First-principles data

polar orthorhombic (Pca21) ZrO2 with Ba on 3.12% of the cation sites and compensating vacancies on 1.56% of the O sites, (001) film at -2% biaxial strain, one quasi-random Zr31BaO63 cell, single domain, axis 1 the long one and 3 along the polarization as counted from fluorite | DFT-LDA (remark: not checked against measurements) | stiffness matrix element C44: 87 GPa | stiffness matrix element C55: 94 GPa | stiffness matrix element C66: 131 GPa
polar orthorhombic (Pca21) HfO2 with Nb on 12.5% of the cation sites and N on 6.25% of the anion sites, stress-free, one quasi-random Hf28Nb4O60N4 cell, single domain, axis 1 the long one and 3 along the polarization as counted from fluorite | r2SCAN meta-GGA (remark: not checked against measurements) | stiffness matrix element C44: 94 GPa | stiffness matrix element C55: 90 GPa | stiffness matrix element C66: 133 GPa
Pca2₁ ZrO₂ with 18.8% Ti on the cation sites, zero stress, single Zr₂₆Ti₆O₆₄ SQS, single domain, axis 1 ∥ long axis, axis 3 ∥ P (fluorite reference) | DFT (PBEsol) (remark: not checked against measurements) | stiffness matrix element C44: 70 GPa | stiffness matrix element C55: 54 GPa | stiffness matrix element C66: 104 GPa
Al-doped polar orthorhombic Hf₀.₅Zr₀.₅O₂ (Pca2₁) with Al on 6.25% of cation sites and charge-compensating vacancies on 1.56% of O sites, (001) layer strained biaxially by -1%, random alloy modelled by a single Hf₁₅Zr₁₅Al₂O₆₃ SQS, no domain walls, long axis as 1 and polarization direction as 3, fluorite taken as the nonpolar reference | DFT-LDA (remark: not checked against measurements) | stiffness matrix element C44: 75 GPa | stiffness matrix element C55: 77 GPa | stiffness matrix element C66: 120 GPa
La-doped ferroelectric orthorhombic HfO₂ (Pca2_1) with 12.5% of the cations substituted, the dopants clustered on neighboring sites and charge-compensating vacancies on 3.12% of the O sites, cell and ions relaxed to zero stress, Hf₂₈La₄O₆₂ cell, single-domain state, 1 along the long axis, 3 along P measured from the fluorite phase | r2SCAN+rVV10 (remark: not checked against measurements; the polar phase is strongly distorted) | stiffness matrix element C44: 65 GPa | stiffness matrix element C55: 67 GPa | stiffness matrix element C66: 99 GPa
polar orthorhombic (Pca21) HfO2 with Ce on 6.25% of the cation sites, (001) film at +3% biaxial strain, one quasi-random Hf30Ce2O64 cell, single domain, axis 1 the long one and 3 along the polarization as counted from fluorite | DFT (PBEsol) (remark: not checked against measurements) | stiffness matrix element C44: 80 GPa | stiffness matrix element C55: 46 GPa | stiffness matrix element C66: 86 GPa
Pca2₁ ZrO₂ with 6.25% Ti on the cation sites, (001) layer strained biaxially by -3%, random alloy modelled by a single Zr₃₀Ti₂O₆₄ SQS, no domain walls, long axis as 1 and polarization direction as 3, fluorite taken as the nonpolar reference | DFT (PBEsol) (remark: not checked against measurements) | stiffness matrix element C44: 84 GPa | stiffness matrix element C55: 98 GPa | stiffness matrix element C66: 147 GPa
polar o-HfO₂ co-doped on the cation sublattice with La (6.25%) and Nb (6.25%), (001) layer strained biaxially by -2%, random alloy modelled by a single Hf₂₈La₂Nb₂O₆₄ SQS, no domain walls, long axis as 1 and polarization direction as 3, fluorite taken as the nonpolar reference | DFT (PBEsol) (remark: not checked against measurements) | stiffness matrix element C44: 87 GPa | stiffness matrix element C55: 92 GPa | stiffness matrix element C66: 138 GPa